{"formula": "HfPd5Ag2", "sg": "I4/mmm", "xc": "r2SCAN", "bulk elastic modulus [GPa]": 158}
{"formula": "Hf4InC2Bi", "sg": "P-6m2", "xc": "r2SCAN", "bulk elastic modulus [GPa]": 137}